Simulation summary

| Compound | Symmetry | System | Functional | Result | lab value |
|---|---|---|---|---|---|
| Au1 Ba2 La1 | P4mm | - | r2SCAN+rVV10 | volume 41.6 Å3/atom | - |
| (11-20)-oriented C40 niobium disilicide surface | P6422 | 8.7 Å film | DFT-PBEsol | workfunction 4.20 eV | NbSi2 (P6222): work function 4.2 eV |
| NiSn2 | Pnma | (010) surface, 8.0 Å film | DFT (LDA) | electronic density of states near the Fermi level (within about 0.2 eV) 0.582 states/eV per atom | - |
| Ba2 Bi1 I1 | R-3m | point defect Ca_Ba, 1 in 14 | DFT-HSE06 | calculated width of the largest electronic gap close to E_F 1.345 eV; calculated energy separation between the highest filled and lowest empty states 1.345 eV | - |